Calculated properties

| Crystal | System | Functional | Remark | Result |
|---|---|---|---|---|
| α-cristobalite SiO2 (101) with a trimethylsiloxy grafting density of 2.4 nm⁻² and a surface OH density of 2.4 nm⁻² | C atom (in C5H5F3O2; bonded to O and 2 C, and to C of the surface) of reacted trifluoroacetylacetone (enol) (turned into C6H8F3O2 (with CH3 from the slab, on Si)), coverage 0.61 per nm² | r2SCAN+rVV10 | one of several forms of this termination; other products may be lower | bond length C-O 1.44 Å; shortest bond length C-C 1.50 Å; longest bond length C-C 1.54 Å; bond length C-C (to the surface) 1.52 Å; height above the adsorbate-free surface's top heavy atom -0.1 Å |
| polar o-phase (Pca21) HfO2 (101) film with 8 layers of metal ions and vacuum on both sides | polar axis c, 1×2 cell, with 1 × (F⁻ added on the positive face and O replaced by F on the negative face) per 73 Å² cell | r2SCAN+rVV10 | not checked against measurements; the bare film is only metastable | change in ionisation energy from the bare film (from the bulk band edge, mean of both faces) 0.39 eV |